First-principles data

W3Te5S (space group Cm, no. 8) was studied in rVV10, where its volume equals 25.6 A^3/atom.